DFT results

PBEsol at r2SCAN's lattice run on cubic Sc₂O₃ (Ia3̄, No. 206), fluorine replacing oxygen complexed with aluminum replacing scandium, C1-symmetric defect with net charge -1 finished: ⟨d(Al–O)⟩ (defect Al, 2 neighbors, 80-site cell, 1 k-point) = 1.913 angstrom, F-Al bond distance at the defect in the 80-site cell with one k-point = 1.974 angstrom